Task: estimate the DFT (PBEsol) result for WC-type TaC [P-6m2] (+1.12% shear strain between [11-20] and [1-100]).
Answer: DOS near EF (about ±0.2 eV) 0.813 states/eV per atom, average band velocity magnitude at EF 3.740 10⁵ m/s, strain-induced change in total energy 0.785 meV/atom and stress in shear 1.964 GPa

Task: estimate the DFT (LDA) result for the Mg-Sc-Fe compound Mg3Sc2Fe [P4/mmm].
Answer: DOS near EF (about ±0.2 eV) 0.469 states/eV per atom

Q: What does WC give for the Sc-Ni-Co-In compound ScNiCoIn [F-43m] (on the lattice of ScIrCoIn)?
A: The DOS near EF (about ±0.2 eV) is 0.575 states/eV per atom, the average band velocity magnitude at EF is 3.819 10⁵ m/s, the spin polarization near the Fermi level is 2.65 % and the highest spin magnetic moment among all atomic sites is 0.853 Bohr magnetons.

Q: What does DFT (r2SCAN) give for the Ca-Zn-In compound CaZnIn [I4/mmm]?
A: The DOS near EF (about ±0.2 eV) is 0.423 states/eV per atom, the direction-averaged Drude plasma frequency is 4.523 eV, the free-carrier plasma energy in the ab plane is 4.931 eV, the intraband plasma energy for polarisation parallel to the c axis is 3.570 eV, the direction-averaged resistivity scaling figure of merit (ρ0λ) is 18.10 10⁻¹⁶ Ω m² and the ρ0λ within the basal plane is 15.97 10⁻¹⁶ Ω m².

Task: estimate the WC result for the La-Ni-Al compound La4NiAl3 [Pmm2].
Answer: DOS near EF (about ±0.2 eV) 1.085 states/eV per atom

Task: estimate the BEEF-vdW result for iron cobalt germanide (Fe2CoGe) [P4/mmm] (+1% biaxial strain in the (100) plane, other dimensions held).
Answer: DOS near EF (about ±0.2 eV) 0.910 states/eV per atom, average band velocity magnitude at EF 2.091 10⁵ m/s, spin polarization near the Fermi level -60.82 %, highest spin magnetic moment among all atomic sites 2.407 Bohr magnetons, strain-induced change in total energy 2.606 meV/atom and average of the two in-plane principal stresses (tension taken as positive) 3.443 GPa

Q: What does GFN1-xTB (tight binding) give for Si7C [Amm2] (+3.38% shear strain between [100] and [001]) (remark: doubtful: this method may have relaxed the cell to another structure than the given one)?
A: The DOS near EF (about ±0.2 eV) is 0.145 states/eV per atom, the strain-induced change in total energy is 1.370 meV/atom and the stress in shear is 1.185 GPa.

Q: What does WC give for the Hf-Zr-Pd compound HfZr3Pd2 [P4mm]?
A: The DOS near EF (about ±0.2 eV) is 0.710 states/eV per atom.